Simulation summary

Formula & Case & Method & Remark & Result \\
\hline
clean 2×1-reconstructed Si(001) surface & band of the antisymmetric Ge-H stretch of GeH3 bonded to Si (2 modes per cell) at the reacting site after the step GeH4(g) → GeH3* + H* (at the two atoms of one dimer (bare Si and bare Si)), lateral cell size 2.4 nm² & r²SCAN+rVV10 & the product may have lower forms & mean length of the stretching bonds 1.529 Å; Cartesian force constant between the bond's two atoms (along the bond) 15.8 eV/Å² \\
α-cristobalite SiO2(101) with 4.9 single silanols per nm² & band of the C-C stretch of CH3 bonded to C (mixed with the N-C stretch of CH3 bonded to N; 2 modes per cell) at the reacting site after the step O-H* + Hf(NEtMe)4 → O-Hf(NEtMe)3* + HNEtMe, 1.6 nm² cell & rev-vdW-DF2 & the product may have lower forms & mean length of the stretching bonds 1.526 Å \\